DFT results

Li<sub>6</sub>Sb<sub>2</sub>SeS<sub>5</sub> (#1); PET-OMat-S (machine-learned potential); energy of formation -0.92 eV/atom
Ta<sub>2</sub>NbN<sub>3</sub> (#155); PBE; energy of formation -1.15 eV/atom